Calculated properties

formula & symmetry & system & functional & result \\
\hline
Sn2SiGeSe8 & - & sheet & HSE06@PBE & computed band gap 0.55 eV \\
InGaPSb & R3m & (11-20) surface, 4.2 Å film & LDA & electron affinity 3.97 eV \\
rock-salt indium nitride(110) slab & Fm3̄m, #225 & 6.6 Å thick film & revPBE+D3(BJ) & vacuum work function 4.38 eV \\
PtNiGe2 & P21/m & (010) surface, 5.4 Å film & PBE+rVV10L & vacuum work function 4.70 eV \\
SnSi₂CGe₂ & Imm2, #44 & - & LDA & bulk elastic modulus 100 GPa \\
Cu7Zn & P2/m & neutral Cu vacancy (site 4 of 5), 32-atom cell & PBEsol & density of states N(E) averaged over approximately E_F ± 0.4 eV 0.311 states/eV per atom \\
TaNSe & P4/nmm & - & PET-OMat-S (machine-learned potential) & bulk elastic modulus 167 GPa \\
Ti2CN & R-3m & neutral C-on-N antisite, 28-atom cell, from the pure elements & MACE-MPA-0 (machine-learned potential) & E_f 1.87 eV \\
ZrNbN₂ & P6̄m2, #187 & - & r2SCAN & computed band gap 0.00 eV \\
WCrB₈ & C2/m, #12 & neutral Oᵢ, pure-element reservoirs, 30-atom supercell & PBEsol & E_f 1.61 eV \\
Li2O & Fm-3m & (111) surface, 10.5 Å film & PBEsol & VBM depth below vacuum 3.92 eV \\
HfCoPt6 & P4/mmm & Ga substituting for Co, 1 in 4 & PBEsol & density of states N(E) averaged over approximately E_F ± 0.4 eV 0.886 states/eV per atom; spin polarization around the Fermi energy -9.63 %; net spin magnetization integrated over the cell 3.423 μB; highest spin magnetic moment among all atomic sites 2.159 μB \\
LaGeSi(100) slab & I4̄m2, #119 & 8.6 Å thick film & PBE & average nearest-neighbor distance 2.668 Å; slab thickness d between the centres of the outermost atoms 7.258 Å; minimum interatomic distance 2.381 Å \\
MgTlH₃ & Pm3̄m, #221 & Cd_Tl, 1 out of 8 & PBE & cell parameter a 4.017 Å; average bond length at the dopant site (12 nearest neighbors) 2.815 Å; atomic volume change ΔΩ/Ω_0 -1.624 % \\
Ge₂Si₅ & Cm, #8 & neutral V_Ge (site 3 of 4), 42-atom supercell, Ge-rich conditions & PBE & E_f 3.19 eV \\
ordered In₀.₂₅Al₀.₂₅Ga₀.₅As₀.₅Sb₀.₅ & Pm, #6 & - & mBJ & direction-averaged hole mass m_h (harmonic mean) 0.178 m_0 \\